{"formula": "W₂MoNbTe₈", "sg": "P3m1", "case": "at 4 GPa", "xc": "rev-vdW-DF2", "volume [Å³/atom]": 23.8}
{"formula": "Y₂In₂AlN₅", "sg": "R3̄m", "case": "+2% biaxial strain in the (0001) plane", "xc": "DFT (PBEsol)", "calculated min. direct gap [eV]": 1.325}
{"formula": "Mo₂W₃N₅", "sg": "P6̄m2", "xc": "PET-OMat-S (machine-learned potential)", "arithmetic mean of the Voigt and Reuss shear moduli [GPa]": 130.2, "aggregate Young's modulus Y (VRH) [GPa]": 347.8, "elastic stiffness constant C11 [GPa]": 576.0, "elastic stiffness constant C12 [GPa]": 210.1, "elastic stiffness constant C13 [GPa]": 255.0, "elastic stiffness constant C33 [GPa]": 580.3}
{"formula": "Bi₂ScAlO₆", "sg": "P4/mmm", "xc": "r2SCAN meta-GGA", "lattice parameter a [angstrom]": 3.934, "c-axis lattice parameter [angstrom]": 7.721, "crystallographic density Dx [g/cm3]": 8.141, "mean nearest-neighbour (NN) spacing [angstrom]": 2.064, "shortest center-to-vertex distance in the Bi coordination polyhedron [angstrom]": 2.706, "longest Bi bond length in the first coordination shell [angstrom]": 2.807}